First-principles data

* AlAs8Bi2Ga5In4 (C2): r²SCAN d_min(As–first shell) 2.491 angstrom, distance from arsenic to the furthest atom in its first coordination sphere 2.641 angstrom